Computed values

Compound & System & Method & Remark & Fundamental frequency in the Morse oscillator model [cm^-1] \\
\hline
α-cristobalite SiO2(101) with a single-silanol density of 4.9 nm⁻² & band of the O-H stretch of hydrogen-bonded OH bonded to Si (the 2nd highest in wavenumber of 3 such; one mode per cell) at the reacting site after the step O-SiMe3* + Sn(NMe2)4 → O-Sn(NMe2)3* + SiMe3(NMe2) (earlier: SiMe3(NMe2) binds at O-H and loses NMe2 as HNMe2), 1.6 nm² per periodic cell & r2SCAN+rVV10 & such values missed their lab check in r2SCAN+rVV10; the product may have lower forms; rough for a hydrogen-bonded group & 2924 \\
hydroxyl-covered (0001) face of alpha-Al2O3 with 15.3 bridged OH groups/nm² & band of the O-H stretch of hydrogen-bonded OH bonded to two Al (2 modes per cell) at the reacting site before the step O-H* + Ru(EtCp)2 → O-Ru(EtCp)* + EtCpH, 1.4 nm² per periodic cell & r2SCAN+rVV10 & such values missed their lab check in r2SCAN+rVV10; rough for a hydrogen-bonded group & 3374 \\
amorphous Si3N4 with 4.3 NH2/nm² and 4.3 NH/nm² & band of the antisymmetric N-H stretch of weakly hydrogen-bonded NH2 bonded to Si (one mode per cell) at the reacting site after the step N-H* + Hf(NMe2)4 → N-Hf(NMe2)3* + HNMe2, 1.2 nm² per periodic cell & r2SCAN+rVV10 & such values missed their lab check in r2SCAN+rVV10; one small patch, and a learned potential made the glass; the product may have lower forms; rough for a hydrogen-bonded group & 3394 \\